Simulation summary

* zincblende AlN, chromium incorporated on the aluminum sublattice, 1 out of 27: N12 (remark: doubtful) calculated width of the largest electronic gap close to E_F 1.490 eV; vs observed: undoped AlN (zincblende, F-43m): band gap = 5.34 eV
* rhombohedral Bi2Se3 (#166), nickel incorporated on the bismuth sublattice, 1 out of 14: r2SCAN+rVV10 (remark: doubtful: the moment doesn't fit the electron count, so bands are partly filled on this k-mesh) calculated width of the largest electronic gap close to E_F 0.807 eV, calculated E_gap (HOMO-LUMO) 0.000 eV; vs observed: undoped Bi2Se3 (tetradymite, R-3m): band gap = 0.27 eV (298 K)
* tetragonal BaMoO4: RS-DDH calculated width of the largest electronic gap close to E_F 6.717 eV, calculated E_gap (HOMO-LUMO) 6.717 eV; vs observed: optical gap = 4.47 eV (scheelite, powder, ball-milled 30 min at 850 rpm, crystallite size 27 nm, UV-Vis absorption)
* Al6 As5 Sb1 (#25), neutral aluminum vacancy defect (site 2 of 4), cell size N_atoms = 48: N12 calculated width of the largest electronic gap close to E_F 0.987 eV, calculated E_gap (HOMO-LUMO) 0.000 eV
* Mg2 O4 Ti1 (#91), gallium incorporated on the magnesium sublattice (6-fold site), 1 out of 8: mTASK calculated width of the largest electronic gap close to E_F 4.279 eV, calculated E_gap (HOMO-LUMO) 0.000 eV
* Br2 I2 In2 Sn1 (#2), neutral tin antisite on the indium site, cell size N_atoms = 35: HISS calculated width of the largest electronic gap close to E_F 1.593 eV, M_tot per cell 1 μ_B, highest spin magnetic moment among all atomic sites 0.058 μ_B
* InAl4P2As3 (Cm), neutral Al vacancy (site 2 of 4), 30-atom cell: r2SCAN meta-GGA calculated width of the largest electronic gap close to E_F 1.620 eV, calculated E_gap (HOMO-LUMO) 0.000 eV
* As1 Cu1 O2, two-dimensional structure: DFT (PBEsol) calculated width of the largest electronic gap close to E_F 1.965 eV, calculated E_gap (HOMO-LUMO) 1.965 eV
* K1 S3 Tl1 (#9), phosphorus incorporated on the sulfur sublattice (next to 2 S), 1 out of 24: DD-PBE0 calculated width of the largest electronic gap close to E_F 1.421 eV, calculated E_gap (HOMO-LUMO) 1.421 eV, M_tot per cell 1 μ_B, highest spin magnetic moment among all atomic sites 0.229 μ_B
* titanite-type CaGe2O5 (C2/c), Cr substituting for Ca, 1 in 4: HSE06 hybrid DFT calculated width of the largest electronic gap close to E_F 2.513 eV, calculated E_gap (HOMO-LUMO) 2.513 eV, M_tot per cell 4 μ_B, highest spin magnetic moment among all atomic sites 3.347 μ_B
* Sc3VO6 (R-3), Hf substituting for V (site 2 of 2), 1 in 4: HSE06 hybrid DFT (remark: doubtful) calculated width of the largest electronic gap close to E_F 2.196 eV
* ordered AlAs0.75Sb0.25 (#38), neutral aluminum vacancy defect (site 2 of 5), cell size N_atoms = 48: HSE06 hybrid DFT calculated width of the largest electronic gap close to E_F 0.622 eV, calculated E_gap (HOMO-LUMO) 0.000 eV
* chalcopyrite MgGeP2, manganese incorporated on the germanium sublattice, 1 out of 8: r2SCAN+rVV10 calculated width of the largest electronic gap close to E_F 0.446 eV, calculated E_gap (HOMO-LUMO) 0.000 eV; vs observed: undoped MgGeP2 (sphalerite, F-43m): band gap = 2.0 eV
* La2 Mg1 O6 V1 (#148), neutral oxygen vacancy defect, cell size N_atoms = 30: r2SCAN meta-GGA calculated width of the largest electronic gap close to E_F 2.054 eV, calculated E_gap (HOMO-LUMO) 0.000 eV
* ilmenite NiTiO3, iridium incorporated on the titanium sublattice, 1 out of 8: HSE06 hybrid DFT (remark: not the ground state; doubtful) calculated width of the largest electronic gap close to E_F 1.680 eV, calculated E_gap (HOMO-LUMO) 1.040 eV, M_tot per cell 15 μ_B, highest spin magnetic moment among all atomic sites 1.702 μ_B
* ferroelectric LiNbO3 (#161): DD-RSH-CAM calculated width of the largest electronic gap close to E_F 6.094 eV, calculated E_gap (HOMO-LUMO) 6.094 eV; vs observed: band gap = 4.0 eV (trigonal)
* ordered ZnS0.75Te0.25 (#115), mercury incorporated on the zinc sublattice (next to 4 S), 1 out of 16: AK13 calculated width of the largest electronic gap close to E_F 2.142 eV, calculated E_gap (HOMO-LUMO) 2.142 eV
* As5 Ga2 In4 P1 (#6), neutral indium antisite on the gallium site (site 1 of 2), cell size N_atoms = 24: r2SCAN+D3(BJ) calculated width of the largest electronic gap close to E_F 0.490 eV, calculated E_gap (HOMO-LUMO) 0.490 eV
* Si2GeSn (P1), Mg substituting for Sn (next to 4 Si), 1 in 8: r2SCAN meta-GGA calculated width of the largest electronic gap close to E_F 0.293 eV
* ScAlO3 perovskite (#62): DSH calculated width of the largest electronic gap close to E_F 8.319 eV, calculated E_gap (HOMO-LUMO) 8.319 eV
* In3SeF7, sheet: HSE06 hybrid DFT calculated width of the largest electronic gap close to E_F 4.284 eV, calculated E_gap (HOMO-LUMO) 4.284 eV
* ordered InAs0.875Sb0.125 (#115), neutral arsenic antisite on the indium site (next to 3 As and 1 Sb), cell size N_atoms = 32: PBE0 calculated width of the largest electronic gap close to E_F 1.253 eV, calculated E_gap (HOMO-LUMO) 1.253 eV
* ordered LiInS0.5Te1.5 (#5), bismuth incorporated on the tellurium sublattice (site 1 of 2), 1 out of 12: HSE06 hybrid DFT calculated width of the largest electronic gap close to E_F 1.122 eV, calculated E_gap (HOMO-LUMO) 1.122 eV, M_tot per cell 1 μ_B, highest spin magnetic moment among all atomic sites 0.391 μ_B
* Ga2S2Te (I41md), Ge substituting for S, 1 in 16: HSE06 hybrid DFT calculated width of the largest electronic gap close to E_F 2.457 eV, calculated E_gap (HOMO-LUMO) 2.457 eV